[SevenNet-0 (machine-learned potential)] ZrTaN2 (P4/mmm): enthalpy of formation = -1.32 eV atom⁻¹
[MACE-MPA-0 (machine-learned potential)] Pd4SiGe (P-6m2): enthalpy of formation = -0.47 eV atom⁻¹
[vdW-DF-C09] Ag2CuSn (P3m1): enthalpy of formation = 0.19 eV atom⁻¹
[LDA] HfW2N3 (P-3m1) (remark: doubtful: it includes the strain energy of another functional's geometry): enthalpy of formation = -0.88 eV atom⁻¹